Computed values

compound, symmetry, case, functional, remark, net magnetic moment of the vacancy supercell relative to the pristine supercell [μB]
HoPtGe, Pnma, neutral holmium vacancy, DFT-r2SCAN, 4f moments left out, 0.00
Ca4GeN4, P21/c, neutral nitrogen vacancy, DFT-r2SCAN, -, 1
Sc2ThN3, P-3m1, neutral nitrogen vacancy, DFT-r2SCAN, -, 0.00
Au2Bi, Fd-3m, neutral Bi vacancy, r²SCAN+rVV10, -, 0.00
Mg2PdCd2, I4/mmm, neutral Cd vacancy, DFT-r2SCAN, -, 0.00
Sc2GeTe4, R-3m, neutral germanium vacancy, r²SCAN+rVV10, -, 0.00
BaAgO2, Cmcm, neutral oxygen vacancy, DFT-r2SCAN, -, 0.00
Al2HfO5, Cmcm, neutral oxygen vacancy, DFT-r2SCAN, -, 0.00